compound & symmetry & system & theory & remark & result \\
\hline
monoclinic HfO$_2$ & P2$_1$/c, no. 14 & nearest-neighbor Ca$_{\mathrm{Hf}}$–N$_{\mathrm{O}}$ pair, charge 0, spin 1/2, on the O site with 3 Hf at a mean 2.08 Å, about C1 symmetry, nucleus: N with 1 O at 1.37 Å, 2 Hf at 2.28 to 2.40 Å and 1 Ca at 2.43 Å, part of the defect and with the most spin & PBEsol on HSE06 geometries & - & ¹⁴N isotropic hyperfine coupling constant 19.2 MHz; nitrogen-14 anisotropic hyperfine parameter (A∥ − a)/2 32.2 MHz; e²Qq/h (¹⁴N) -6.02 MHz; site spin magnetisation (Voronoi-cell integration) 0.642 electrons \\
amorphous SiO$_2$ surface with 4.1 OH groups per nm² & - & band of the O-C stretch of CH3 bonded to O (mixed with the bend of OH bonded to Si; the highest in wavenumber of 3 such; one mode per cell) at the reacting site before the step O-H* + O-Hf(OMe)3* → (O)2Hf(OMe)2* + MeOH (earlier: Hf(OMe)4 monomer binds at O-H and loses OMe as MeOH), simulation cell of 1.5 nm² & DFT (PBEsol) & one small patch, and a learned potential made the glass & bond length averaged over the stretching bonds 1.395 angstrom \\